crystal	symmetry	method	remark	Zn<sub>3</sub>P<sub>2</sub>O<sub>8</sub>–Zn<sub>3</sub>As<sub>2</sub>O<sub>8</sub> mixing energy (P-1 endmembers as reference) [meV/atom]
Zn<sub>3</sub>AsPO<sub>8</sub>	P1	SCAN+rVV10	doubtful: it includes the strain energy of another functional's geometry	-0.840